DFT results

With r2SCAN, we obtain for an Al<sub>3</sub>Zr/a-ZrO<sub>2</sub> stack (remark: a learned potential made the glass) a work function of the parted electrode of 3.97 eV and a unrelaxed work of separation of 2.15 J/m².

With HSE06 + SOC, we obtain for In0.5625Ga0.4375P/GaAs on GaAs(110) an electron barrier from the first layer into the second of -0.121 eV, a hole barrier from the first layer into the second of -0.425 eV, a calculated first layer's gap of 1.85 eV and a calculated second layer's gap of 1.30 eV.

Calculations on I41/amd CaCrO4(100) on P4/ncc Sr3SiO5(101) with r2SCAN+rVV10 yield a work of separation of 1.14 J/m², a shortest distance across of 2.17 Å and an interface dipole of 0.988 eV.

Calculations on ordered InSb<sub>0.5</sub>P<sub>0.5</sub> (I-42d) with an estimate of the branch point (r2SCAN+rVV10) yield a height of the branch point above the valence-band top of 0.23 eV.

Calculations on Fddd Sc2Te3(001) on Ia-3 Pr2O3(110) with r2SCAN+rVV10 yield a work of separation of 1.12 J/m², a shortest distance across of 1.92 Å and an interface dipole of 2.15 eV.

Calculations on a film of PtTe(0001) on Mg<sub>4</sub>Nb<sub>2</sub>O<sub>9</sub>(0001) with r2SCAN+rVV10 with HSE06 band edges (remark: this method failed a lab check: a barrier's change between two metals on one substrate) yield an electron barrier of 3.08 eV and a hole barrier of 2.16 eV.

Calculations on TiN in contact with GaP(110) with r2SCAN with HSE06 band edges (remark: this method failed a lab check: a barrier's change between two contacts on one III–V crystal; this method failed a lab check: a barrier's change between two nitrides or other such compounds on Si or Ge) yield an electron barrier of 0.934 eV and a hole barrier of 1.30 eV.

Calculations on the hexagonal CdS(10-10)/ZrSiO<sub>4</sub>(100) interface with r2SCAN+rVV10 yield a work of separation of 0.373 J/m², a shortest distance across of 2.42 Å and an interface dipole of 0.816 eV.